{"compound": "Ca2AlTaO6", "space_group": "P21/c", "system": "(010) surface, 5.4 Å film", "method": "r2SCAN+rVV10", "ionization energy [eV]": 5.23}
{"compound": "Gd2SCl4", "space_group": "C2/c", "system": "(001) surface, 10.3 Å film", "method": "r2SCAN meta-GGA", "ionization energy [eV]": 7.88}
{"compound": "InSbSSe2", "space_group": "P3m1", "system": "sheet, 2 layers", "method": "HSE06+D3(BJ)", "remark": "doubtful", "ionization energy [eV]": 5.01}
{"compound": "Ba2Cu2O3", "space_group": "C2/m", "system": "(100) surface, 12.9 Å film", "method": "HSE06 hybrid DFT", "ionization energy [eV]": 4.39}
{"compound": "monoclinic CuCd₂GaS₄", "space_group": "Cm, No. 8", "system": "(010) surface plane, 3.9 Å thick", "method": "HSE06 hybrid DFT", "ionization energy [eV]": 5.92}
{"compound": "monoclinic BiAs₃Se₆", "space_group": "P2₁/m, No. 11", "system": "(010) surface plane, 7.7 Å thick", "method": "EV93", "ionization energy [eV]": 4.91}
{"compound": "rhombohedral AlP₃", "space_group": "R-3m, No. 166", "system": "(0001) surface plane, 9.1 Å thick", "method": "r2SCAN+rVV10", "ionization energy [eV]": 5.85}
{"compound": "rhombohedral NiCuF₆", "space_group": "R-3, No. 148", "system": "(11-20) surface plane, 9.7 Å thick", "method": "HSEsol", "remark": "doubtful: this k-mesh is coarse for a metal", "ionization energy [eV]": 10.69}
{"compound": "trigonal RbFeO₆I", "space_group": "P312, No. 149", "system": "(11-20) surface plane, 5.0 Å thick", "method": "DFT (PBEsol)", "ionization energy [eV]": 6.37}
{"compound": "rhombohedral CsLaSTe", "space_group": "R3m, No. 160", "system": "(11-20) surface plane, 11.2 Å thick", "method": "r2SCAN meta-GGA", "ionization energy [eV]": 4.09}
{"compound": "monoclinic AlNbO₄", "system": "(110) surface plane, 10.7 Å thick", "method": "r2SCAN meta-GGA", "ionization energy [eV]": 7.33}
{"compound": "tetragonal BaCuBi", "space_group": "I4₁md, No. 109", "system": "(110) surface plane, 5.0 Å thick", "method": "r2SCAN meta-GGA", "ionization energy [eV]": 3.49}
{"compound": "CuAsSe2", "space_group": "Pna21", "system": "(100) surface, 3.8 Å film", "method": "r2SCAN meta-GGA", "ionization energy [eV]": 5.20}
{"compound": "Hf2VSnSe8", "space_group": "P2/m", "system": "sheet, 2 layers", "method": "r2SCAN+D3(BJ)", "remark": "not the ground state", "ionization energy [eV]": 5.93}
{"compound": "monoclinic TiWO₅", "space_group": "Cm, No. 8", "system": "(010) surface plane, 3.8 Å thick", "method": "r2SCAN meta-GGA", "ionization energy [eV]": 7.13}
{"compound": "tetragonal ZnAl₂Se₄", "space_group": "I-42m, No. 121", "system": "(101) surface plane, 14.6 Å thick", "method": "sX-LDA", "ionization energy [eV]": 6.70}